MgHg2CdS4 (space group I-42m) | r²SCAN+rVV10 and r²SCAN | strongest IR peak position 225 cm^-1 | integrated IR intensity (strongest peak) 948 km/mol | infrared intensity sum 2770 km/mol | frequency of the highest polar LO mode 365 cm^-1
Al5CoSc (space group P4/mmm), calculated at 600 K | DFT (r2SCAN) | 3rd-order/2nd-order force ratio in percent for thermal displacements with classical statistics 19 | four-phonon scattering as a percentage of all scattering of heat-carrying phonons 10 | coherence contribution to lattice thermal conductivity in percent 4
Nb3B4 (space group Immm) | DFT (r2SCAN) | average frequency weighted by the Nb partial VDOS 231 cm^-1 | average frequency weighted by the B partial VDOS 583 cm^-1
MnBPO (space group Pmc21) | hybrid DFT (HSE06) | optical permittivity ε_opt 8.01 | optical refractive index 2.83 | n_max − n_min 0.063 | below-gap reflectance 0.228 | electronic polarizability 8.34 Å³ per formula unit